polar Pca2_1 Hf0.5Zr0.5O2(001) slab between the Ti faces of two TiN(111) electrodes shorted together, 8 cation planes thick, ordered alloy, rock-salt TiN strained to fit the film, abrupt single-domain model, polarization counted from cubic fluorite, polarized from bottom to top, with one O vacancy between cation planes 2 and 3 from the bottom, on a site that is fourfold in the bulk, one per 79 Å², neutral cell, planes counted from the interface that the polarization points away from
functional: r²SCAN+rVV10
remark: not checked against measurements; the film became distorted at an interface
change in band position relative to the Fermi level in cation plane 1 on introducing the defect: -0.01 eV
change in band position relative to the Fermi level in cation plane 2 on introducing the defect: 0.07 eV
change in band position relative to the Fermi level in cation plane 3 on introducing the defect: 0.09 eV
change in band position relative to the Fermi level in cation plane 4 on introducing the defect: -0.01 eV
change in band position relative to the Fermi level in cation plane 5 on introducing the defect: -0.01 eV
change in band position relative to the Fermi level in cation plane 6 on introducing the defect: -0.02 eV

polar Pca2_1 HfO2(001) slab between the Ti faces of two TiN(111) electrodes shorted together, 8 cation planes thick, rock-salt TiN strained to fit the film, abrupt single-domain model, polarization counted from cubic fluorite, polarized from bottom to top, with one O moved from the film's outermost layer into the electrode at the bottom interface, one per 79 Å², neutral cell, planes counted from the interface that the polarization points away from
functional: r²SCAN+rVV10
remark: not checked against measurements; an electrode reconstructed; the defect may be spread over several sites
change in band position relative to the Fermi level in cation plane 1 on introducing the defect: 0.13 eV
change in band position relative to the Fermi level in cation plane 2 on introducing the defect: 0.09 eV
change in band position relative to the Fermi level in cation plane 3 on introducing the defect: 0.09 eV
change in band position relative to the Fermi level in cation plane 4 on introducing the defect: 0.07 eV
change in band position relative to the Fermi level in cation plane 5 on introducing the defect: 0.05 eV
change in band position relative to the Fermi level in cation plane 6 on introducing the defect: 0.04 eV

MFM capacitor at V = 0 (film: Pca21 Hf0.5Zr0.5O2 (001), both electrodes: Mo (110)), 8 cation planes thick, ordered alloy, bcc Mo strained to fit the film, abrupt single-domain model, polarization counted from cubic fluorite, polarized from bottom to top, with one added H atom in the top electrode, one per 79 Å², neutral cell, planes counted from the interface that the polarization points away from
functional: r²SCAN+rVV10
remark: not checked against measurements
change in band position relative to the Fermi level in cation plane 1 on introducing the defect: 0.00 eV
change in band position relative to the Fermi level in cation plane 2 on introducing the defect: 0.00 eV
change in band position relative to the Fermi level in cation plane 3 on introducing the defect: 0.01 eV
change in band position relative to the Fermi level in cation plane 4 on introducing the defect: 0.01 eV
change in band position relative to the Fermi level in cation plane 5 on introducing the defect: 0.01 eV
change in band position relative to the Fermi level in cation plane 6 on introducing the defect: 0.00 eV

a shorted capacitor of wurtzite Al0.67Sc0.33N (0001) between Mo(110) electrodes, 8 cation planes thick, ordered alloy with zigzag chains of the rarer cation, bcc Mo strained to fit the film, abrupt single-domain model, polarized from bottom to top, with one N vacancy in the layer of cation plane 3 from the bottom, one per 83 Å², neutral cell, planes counted from the interface that the polarization points away from
functional: r²SCAN+rVV10
remark: not checked against measurements
change in band position relative to the Fermi level in cation plane 1 on introducing the defect: -0.08 eV
change in band position relative to the Fermi level in cation plane 2 on introducing the defect: -0.18 eV
change in band position relative to the Fermi level in cation plane 3 on introducing the defect: -0.45 eV
change in band position relative to the Fermi level in cation plane 4 on introducing the defect: -0.27 eV
change in band position relative to the Fermi level in cation plane 5 on introducing the defect: -0.22 eV
change in band position relative to the Fermi level in cation plane 6 on introducing the defect: -0.15 eV